Computed values

orthorhombic EuNb2O6 in No. 62 / DFT (r2SCAN) / E_form -3.13 eV/atom